Computed values

Fe12GaSi3 [R-3m] by r²SCAN => plasma frequency 5.62 eV, rms Fermi velocity 4.48 ×10⁵ m/s, resistivity times mean free path 8.92 ×10⁻¹⁶ Ω m², lowest plasma frequency 5.27 eV, highest plasma frequency 5.79 eV, resistivity times mean free path along best axis 8.12 ×10⁻¹⁶ Ω m²